Calculated properties

DD-r2SCAN + one-dimensional multiphonon theory with HSE06 coupling predicts that As_Hf in monoclinic HfO2 (M_tot = 1 μ_B at q = -4, M_tot = 0 μ_B at q = -5) (remark: it has rearranged away from the named sites; one charge is never the lowest (negative U); the repulsion is overstated; such values missed their lab check badly, and real capture can be far faster) has a direct non-radiative multiphonon capture cross-section for electrons at room temperature, defect initially in charge state -4 of 2.1e-23 cm².